DFT results

Compound	Symmetry	Theory	Shear modulus [GPa]	Young's modulus [GPa]
Th3Sc3Zr4Pt7Au3Pb7Sn3	P3m1, #156	r²SCAN+rVV10	41	109
NbSb2	C2/m, #12	PBEsol	76	185